DFT results

According to DFT-r2SCAN, manganese substituted for scandium at the coincidence-site-lattice (CSL) interface of Al3Sc(111) and Ru(0001) (energetically preferred site, coverage of one solute per 0.87 nm², surface cells matched 3:13, misorientation 16.1°, Ru in-plane strains 2.7% and 2.7%) (remark: an idealized interface, with no sites tried inside the Ru) has a shortest Mn-Al distance from the solute of 2.72 Å, a shortest Mn-Ru distance from the solute of 2.78 Å, a Bader charge of the Mn solute of 0.06 e, a Hirshfeld magnetic moment of the Mn solute of 3.43 μB and a Voronoi volume of the Mn solute of 15.2 Å³.